Simulation summary

1. Ga₂PSb (112̄0) (P3m1, No. 156), 8.1 Å thick layer: SevenNet-0 (machine-learned potential) surface energy 0.4 J/m2